When Tl4Ti3S14 [C2/c] is calculated with an optimally tuned hybrid (PBE-based), the optimally tuned αSR is 22.2 % and the spatial spread of the Wannier orbital on which the hybrid functional is tuned is 2.80 Å². We ran r2SCAN+rVV10 on the (10-1) surface plane of copper zinc silicon sulfide [C2/m] and found that its VBM depth below vacuum is 5.1 eV. When CsLiTe [P4/nmm] is calculated with r2SCAN+rVV10, the crystallographic density Dx is 4.29 g cm⁻³, the ΔE vs. competing phases is -54 meV atom⁻¹ and the cohesive energy per atom is 2.91 eV/atom. When the (331) surface of Sc3Ti4WRu4Os4 [Fm-3m] is calculated with r²SCAN, the E_surf is 2.9 J m-2. We ran r2SCAN+U on NaBa14GdNi16O32 [Pm] and found that its crystallographic density Dx is 5.93 g cm⁻³ and its ΔE vs. competing phases is 61 meV atom⁻¹. We ran r²SCAN on PdZr2Te4 [C2/m] and found that its atomic volume is 27 A^3/atom. When Ti3O4 [I4/mmm] is calculated with r²SCAN, the magnetic moment is 0.0 μ_B/atom. We ran r²SCAN on the (0001) surface plane of NiAg2In6 [P-3m1] (slab: large) and found that its ΔE_COOH* (r2SCAN) is -0.34 eV, its ΔE_HCOO* (r2SCAN) is -1.37 eV and its COOH adsorption energy minus HCOO adsorption energy with the r2SCAN meta-GGA functional is 1.030 eV. We ran r²SCAN on the (100) surface plane of Cu2FeS3 [Imm2] (slab: large) and found that its ΔE_COOH* (r2SCAN) is -0.83 eV, its ΔE_HCOO* (r2SCAN) is -0.45 eV and its COOH adsorption energy minus HCOO adsorption energy with the r2SCAN meta-GGA functional is -0.38 eV. When BaRh3O6 [Cmcm] is calculated with r²SCAN (remark: the magnetic order is undecided), the magnetic moment is 0.0 μ_B/atom. We ran HSE06 on Tm2GeO5 [Pnma] and found that its crystallographic density Dx is 8.15 g cm⁻³ and its ΔE vs. competing phases is 5 meV atom⁻¹. When NaIn5Se4S4 [F-43m] is calculated with r2SCAN+rVV10, the modulus of elasticity in shear is 13 GPa and the Young modulus is 35 GPa.